DFT results

HSE06 run on Au1 In1 Sc2 (#123), 1 GPa finished: volume = 21 Å³/atom
HSE06 run on Ga1 Sr1 Zn1 (#194) (remark: doubtful: it relaxed to a cell whose proportions differ from the given one's by over 8%; without LO-TO splitting) finished: highest zone-center phonon frequency = 164 cm-1